DFT results

Task: estimate the PBE result for Ag<sub>2</sub>AuIn (space group F222) (remark: doubtful: it includes the strain energy of another functional's geometry).
Answer: ΔE<sub>mix</sub> vs. I4/mmm Au<sub>3</sub>In and I4/mmm Ag<sub>3</sub>In -43.12 meV atom⁻¹